First-principles data

compound, symmetry, case, method, remark, hole mass (harmonic mean over directions) [m_e]
rhombohedral Al2CS, "R3m, #160", -3.6% biaxial strain in the (0001) plane, PBE+D3, doubtful, 0.513